Calculated properties

Mg2CdZn3O6 (Cm) by PBE (remark: doubtful) => hole mass (harmonic mean over directions) 0.687 m_e